crystal, space group, system, functional, remark, result
w-ZnO with Na at 8.33% of the metal sites and charge-balancing vacancies at 4.17% of the O sites, -, "fully relaxed, single Zn44Na4O46 SQS", LDA, not checked against measurements, v_L along c at constant D 6.09 km s⁻¹
zinc-blende AlAs, F-43m, "C–vacancy complex (CAs–VAs), q = +2", r²SCAN, -, net Bader charge of one aluminum atom located 1.6 Å from the centre of the defect 1.99 e; mean Bader charge per atom for 2 Al atoms lying 2.9 Å from the defect center 2.06 e; net Bader charge of one arsenic atom located 3.4 Å from the centre of the defect -1.96 e; mean Bader charge per atom for 2 Al atoms lying 3.7 Å from the defect center 1.88 e; net Bader charge of one aluminum atom located 3.9 Å from the centre of the defect 2.06 e; mean Bader charge per atom for 2 As atoms lying 4.4 Å from the defect center -1.98 e
clean W(110) surface, -, "band of the umbrella of CH3 bonded to C (the higher in wavenumber of 2 such; one mode per cell) at the reacting site after the step Ru(dmbd)(CO)3 → Ru(dmbd)(CO)2* + CO* (dmbd = 2,3-dimethylbutadiene), in-plane cell area of 1.1 nm²", r²SCAN+rVV10, such values missed their lab check in r2SCAN+rVV10; the product may have lower forms, harmonic frequency 1392 1/cm
m-ZrO2, -, "Cl–F complex (ClO–FO), charge -1, spin 1/2, on the O site with 3 Zr at a mean 2.09 Å and the O site with 3 Zr at a mean 2.09 Å, about C1 symmetry, nucleus: O with 4 Zr at 2.15 to 2.26 Å, 3.81 Å from the atom with the most spin", r²SCAN on HSE06 geometries, this charge is never the stable one; in a test radical the isotropic part was over 25% off the all-electron value, "a_iso(¹⁷O) -3.29 MHz; axial component of the ¹⁷O hyperfine tensor, (A∥ − A_iso)/2 -3.37 MHz"
amorphous phase of In-Ga-Zn-O with 1:2:1 cation stoichiometry, -, "O atom (bonded to 3 In; 3.15 Å from the defect) at an O vacancy (charge +2; the missing O was bonded to 2 In, 1 Ga and 1 Zn; nearest metals In at 2.3 Å, In at 2.5 Å, Ga at 2.5 Å, Zn at 2.5 Å and In at 3.3 Å)", LAK on r²SCAN geometries, such values missed their lab check; a learned potential made the glass, ¹⁷O NMR quadrupolar coupling parameter C_Q 4.73 MHz
zinc-blende SiGe, -, "substitutional Cu on the Si site (CuSi), ordered alloy, total magnetic moment 1 μB for q = 0 and 0 μB for q = -1", DD-r²SCAN, the spin is unsure; a lower electronic state was found; such values missed their lab check, "E_em^vert (e⁻ capture, initial q = 0) 0.59 eV; vertical photoionization energy for hole emission from charge state 0 0.50 eV"
"β-Si3N4(0001) (F: 6.0 nm⁻², NH: 6.0 nm⁻²)", -, "etch step (*N)2(*NH)SiF + HF(g) + H2O(g) → (*N)(*NH)SiF2 + *NH + H2O(g) (HF breaking the Si-N back bond (to *N), with H2O as the proton's relay), simulation cell of 1.50 nm²", transition-state theory on rev-vdW-DF2//r²SCAN+rVV10, r2SCAN+rVV10 missed its lab check on barriers, log10(k/s⁻¹) for barrier crossing from the adsorbed state at 25 °C -8.2; log10(k/s⁻¹) for barrier crossing from the adsorbed state at 250 °C -0.3; log10(k/s⁻¹) for barrier crossing from the adsorbed state at 600 °C 3.8
gaseous Mg(EtCp)(NH2), -, name: amido(ethylcyclopentadienyl)magnesium, ωB97X-D3(BJ), -, zero-point energy 4.496 eV
bare Re(0001) surface, -, "ordered monolayer of the carboxylic acid C11H5F17O2 (R-COOH → RCOO* + ½ H2, R = 1H,1H,2H,2H-perfluorodecyl)", r²SCAN+rVV10 on rev-vdW-DF2 geometries, this kind of calculation missed its lab check, "packing density with the lowest energy per molecule among 2.54, 3.05 and 3.81 3.81 molecules/nm²"
single Mo impurity atom in a bond-switched amorphous SiO2 network at ordinary density, -, "charge state +3, E_F at midgap, averaged over the lowest-energy site of each cell", PBEsol on r²SCAN geometries, not checked against measurements; the glass is a bond-switching model, insertion energy relative to bulk Mo 8.88 eV; incorporation energy relative to an isolated Mo atom 1.76 eV
"S adsorbed on clean Cu(100), coverage 3.9 nm⁻²", -, "reaction 1/2 S2(g) → S(surface), surface area of 1.01 nm² per cell", r²SCAN+rVV10, this method missed its lab check, mean energy change of the reaction on going from zero to this coverage -2.90 eV; average reaction energy from 1.0 per nm² to this coverage -2.91 eV
short-circuited TiN(111)/Al0.67Sc0.33N(0001)/TiN(111) capacitor with a wurtzite film and Ti-terminated electrodes, -, "8 cation planes thick, ordered alloy with zigzag chains of the rarer cation, rock-salt TiN strained to fit the film, abrupt single-domain model, with 1/3 N removed and 1/3 O added for each outermost cation at its top interface, polarized toward the top interface, planes counted from the interface that the polarization points away from", r²SCAN+rVV10, not checked against measurements; the electrode is strained by up to 5.6%, DOS(E_F) of cation plane 7 0.0025 per eV per cation; DOS(E_F) of cation plane 8 0.018 per eV per cation